First-principles data

| formula | case | functional | remark | initial-state O 1s binding-energy shift (relative to its element's mean in the defect-free film) [eV] | initial-state O 1s binding-energy shift (relative to the same atom without the defect) [eV] |
|---|---|---|---|---|---|
| amorphous In-Ga-Zn-O (In:Ga:Zn = 1:2:1) | O atom (bonded to 3 Ga; 2.66 Å from the defect) at an O vacancy (charge 0; the missing O was bonded to 1 In, 1 Ga and 1 Zn; nearest metals Ga at 1.6 Å, Zn at 1.8 Å, In at 2.5 Å, Zn at 3.2 Å and Ga at 3.3 Å) | r2SCAN | not checked against measurements; a learned potential made the glass; with the core hole its sign may differ | 0.42 | -0.23 |